trigonal Te (space group P3121), I on Te's site
functional: r2SCAN+rVV10
Q_Bader(I), q = +1: -0.27 e

tungstenite (WS2) (space group No. 194), S-site I
functional: r2SCAN+rVV10
Q_Bader(I), q = +1: -0.08 e
Q_Bader(I), q = 0: -0.15 e